Relaxed structures from a DFT study of the aqueous cleavage of the Ti-O bond of Ti(OH)3-OTi(OH)3 (a cluster model of TiO2) by H2PO4⁻; 3 further explicit waters

They can include metastable forms and fragments. Learned potentials proposed many of the starting structures.

An intermediate (14 H, 14 O, 1 P and 2 Ti atoms, charge -1, singlet), relaxed in B3LYP-D4 in a continuum of water:
31
pbc="F F F"
O -0.782 0.193 2.938
Ti -1.247 -1.221 1.34
O -0.35 -2.563 2.892
O -2.82 -1.45 1.791
O -1.271 0.237 0.096
Ti -0.534 1.152 -1.216
O 0.551 2.402 -2.906
O -2.024 2.099 -1.829
O 0.409 2.419 -0.137
O 1.234 -0.001 -1.386
P 0.711 -0.89 -2.561
O 0.53 -2.376 -2.033
O -0.693 -0.236 -2.739
O 1.575 -0.938 -3.777
O 1.298 -1.025 1.141
O -0.933 -2.623 0.062
O 1.314 1.6 2.199
H -1.535 0.75 3.189
H 0.61 -2.602 2.738
H -0.018 0.812 2.747
H 0.222 2.193 -3.795
H -1.99 2.617 -2.647
H 0.964 3.073 -0.587
H -0.658 -3.482 2.831
H 1.693 2.317 2.728
H 1.563 -0.229 1.64
H 1.36 -0.73 0.199
H -0.055 -2.469 -1.198
H -1.647 -3.258 -0.097
H 1.504 2.226 -2.948
H 1.02 2 1.326

An intermediate (14 H, 14 O, 1 P and 2 Ti atoms, charge -1, singlet), relaxed in B3LYP-D4 in a continuum of water:
31
pbc="F F F"
O -0.981 -0.158 2.905
Ti -1.59 1.301 1.84
O -3.219 0.553 1.503
O -2.086 2.829 2.721
O -0.987 1.435 0.12
Ti 0.149 0.837 -1.152
O 0.586 1.913 2.224
O -1.105 0.52 -2.488
O 1.627 0.091 -2.683
O 1.685 0.37 0.254
P 1.35 -1.15 0.347
O 0.941 -1.519 1.83
O 0.098 -1.179 -0.582
O 2.45 -2.086 -0.053
O 2.314 -2.511 -2.714
O 0.916 2.484 -1.552
O -2.538 -1.725 0.104
H -1.663 -0.807 3.136
H -3.161 -0.281 0.969
H -1.54 3.63 2.758
H 1.138 1.383 1.595
H -0.822 0.133 -3.331
H 2.503 0.504 -2.628
H 0.192 -0.969 2.24
H -2.973 -1.893 -0.744
H 2.39 -2.486 -1.723
H 1.808 -0.885 -2.769
H 1.59 -3.128 -2.898
H 1.61 2.632 -2.211
H 0.914 1.701 3.111
H -1.597 -1.539 -0.128

An intermediate (14 H, 14 O, 1 P and 2 Ti atoms, charge -1, singlet), relaxed in B3LYP-D4 in a continuum of water:
31
pbc="F F F"
O -0.145 -0.939 3.051
Ti -0.458 0.892 2.625
O -1.7 1.865 3.598
O 1.023 1.545 3.513
O -0.07 1.387 0.945
Ti 0.871 1.058 -0.616
O 1.514 0.469 -2.627
O -1.169 0.832 -1.557
O 0.81 2.762 -1.355
O 0.771 -0.878 -0.441
P -0.25 -2.053 -0.334
O -0.021 -2.7 1.108
O -1.667 -1.474 -0.398
O 0.041 -3.127 -1.351
O 2.602 1.146 0.033
O 0.924 -1.944 -3.588
O -2.301 -0.004 1.693
H 0.626 -1.106 3.616
H -1.133 0.749 -2.522
H -2.627 1.919 3.319
H 1.401 1.113 -3.342
H 0.185 -1.913 -4.214
H 0.427 2.998 -2.212
H -0.093 -2.033 1.862
H -2.824 -0.547 2.302
H 1.91 1.539 3.121
H 3.13 1.944 -0.122
H 0.574 -2.437 -2.794
H -1.522 -0.041 -1.218
H 1.266 -0.428 -2.999
H -2.095 -0.593 0.904

An intermediate (14 H, 14 O, 1 P and 2 Ti atoms, charge -1, singlet), relaxed in B3LYP-D4 in a continuum of water:
31
pbc="F F F"
O 1.917 -0.407 2.545
Ti 1.828 -1.27 0.809
O 3.046 -2.379 0.661
O 3.07 0.453 0.127
O 1.025 -1.084 -1.037
Ti -0.053 0.598 -1.579
O 1.443 1.76 -1.512
O -1.72 -0.853 -1.263
O -1.411 1.801 -1.819
O -0.049 0.699 0.47
P -0.986 0.825 1.685
O -1.563 -0.62 1.975
O -0.049 1.209 2.905
O -2.114 1.797 1.582
O 0.128 0.096 -3.349
O 0.261 -2.29 1.405
O -3.663 0.873 -0.449
H 2.763 -0.323 3.008
H 1.861 1.973 -2.361
H 2.546 1.023 -0.508
H 3.846 0.153 -0.372
H 1.426 -1.608 -1.744
H -1.481 -1.509 -0.588
H -0.881 -1.368 1.758
H 0.798 0.633 2.885
H -2.336 1.688 -1.522
H 0.804 -0.517 -3.674
H -0.021 -3.026 0.842
H -2.54 -0.408 -0.935
H -3.274 1.244 0.384
H -4.622 0.837 -0.328

An intermediate (14 H, 14 O, 1 P and 2 Ti atoms, charge -1, singlet), relaxed in B3LYP-D4 in a continuum of water:
31
pbc="F F F"
O 1.947 -0.451 2.516
Ti 1.811 -1.311 0.75
O 3.032 -2.419 0.627
O 3.062 0.425 0.124
O 1.012 -1.074 -1.084
Ti -0.061 0.628 -1.589
O 1.442 1.778 -1.481
O -1.748 -0.819 -1.343
O -1.405 1.851 -1.804
O -0.08 0.658 0.456
P -1.015 0.751 1.675
O -1.628 -0.695 1.898
O -0.073 1.056 2.908
O -2.128 1.743 1.607
O 0.129 0.168 -3.37
O 0.252 -2.321 1.323
O -3.667 0.924 -0.479
H 2.8 -0.044 2.727
H 1.863 2.017 -2.32
H 2.541 1.015 -0.496
H 3.84 0.139 -0.381
H 1.383 -1.607 -1.802
H -1.531 -1.505 -0.692
H -0.933 -1.43 1.712
H 0.794 0.492 2.841
H -2.329 1.738 -1.504
H 0.787 -0.459 -3.706
H 0.384 -3.076 1.915
H -2.565 -0.374 -1.008
H -3.284 1.258 0.371
H -4.631 0.943 -0.39

The products' complex (14 H, 14 O, 1 P and 2 Ti atoms, charge -1, singlet), relaxed in B3LYP-D4 in a continuum of water:
31
pbc="F F F"
O -0.717 -4.355 2.072
Ti -0.47 -2.68 1.363
O -1.99 -1.737 1.566
O 0.898 -1.846 2.237
O -0.023 -2.725 -0.411
Ti 1.345 0.761 -0.361
O 1.907 2.38 -1.098
O 0.736 0.771 1.384
O 1.856 -0.85 -1.018
O -2.836 0.212 -1.392
P -1.902 1.06 -0.577
O -0.402 0.838 -1.034
O -2.2 2.586 -0.93
O -1.955 0.851 0.93
O 3.391 0.777 0.568
O -0.112 4.168 -0.543
O -1.896 -2.16 -2.229
H -0.334 -5.162 1.693
H -2.023 -0.755 1.357
H 0.968 -0.88 2.031
H 2.838 2.63 -1.201
H -0.255 0.828 1.445
H 1.239 -1.611 -0.838
H -0.715 -2.542 -1.114
H -1.432 3.207 -0.734
H 3.57 1.511 1.178
H 3.601 -0.032 1.064
H 0.676 3.604 -0.737
H -0.008 4.436 0.383
H -1.507 -2.014 -3.105
H -2.248 -1.272 -1.948

The products' complex (14 H, 14 O, 1 P and 2 Ti atoms, charge -1, singlet), relaxed in B3LYP-D4 in a continuum of water:
31
pbc="F F F"
O 0.369 -2.631 1.82
Ti 1.192 -2.394 -0.198
O 1.705 -4.146 -0.201
O 1.735 -1.847 -1.842
O -0.654 -2.136 -0.592
Ti 0.286 1.773 -1.045
O 0.642 0.573 -2.441
O -1.38 2.233 -1.5
O 1.108 3.433 -1.128
O -0.104 1.144 0.677
P -1.184 0.523 1.651
O -2.093 -0.406 0.721
O -0.464 -0.329 2.676
O -2.08 1.603 2.2
O 2.282 -1.16 0.716
O -3.246 2.989 0.232
O 2.409 1.186 -0.499
H -0.369 -3.258 1.868
H 2.033 -4.606 0.588
H -0.843 -1.979 -1.53
H -0.095 0.376 -3.041
H -2.133 2.53 -0.907
H 0.549 4.202 -1.318
H -1.559 -1.105 0.223
H 0.019 -1.753 2.194
H 2.194 -1.067 1.677
H 1.421 -0.957 -2.154
H -4.114 2.593 0.06
H -2.876 2.483 1.01
H 2.421 0.309 -0.015
H 2.829 1.823 0.098

The reactants' complex (14 H, 14 O, 1 P and 2 Ti atoms, charge -1, singlet), relaxed in B3LYP-D4 in a continuum of water:
31
pbc="F F F"
O 0.292 -2.222 1.934
Ti -1.09 -1.016 1.532
O -2.508 -1.921 2.31
O -0.311 0.43 2.494
O -0.884 -1.122 -0.235
Ti 0.415 -0.783 -1.548
O 1.544 0.326 -0.452
O -0.459 0.595 -2.349
O 0.042 -2.176 -2.73
O -0.452 2.943 1.773
P -0.399 3.233 0.2
O -0.58 4.703 0.004
O 1.076 2.847 -0.267
O -1.39 2.304 -0.491
O -2.594 0.547 1.038
O 2.242 -0.664 -2.837
O 1.651 -2.378 -0.415
H 0.627 -2.373 2.831
H -3.425 -1.716 2.068
H 0.561 0.272 2.887
H 1.268 1.846 -0.325
H -0.816 1.291 -1.728
H 0.67 -2.86 -3.003
H 2.403 0.013 -0.138
H 2.122 -0.848 -3.783
H -0.403 1.967 2.031
H -2.177 1.252 0.449
H 1.526 -3.27 -0.774
H 2.733 0.171 -2.781
H -2.96 1.018 1.802
H 1.277 -2.412 0.505
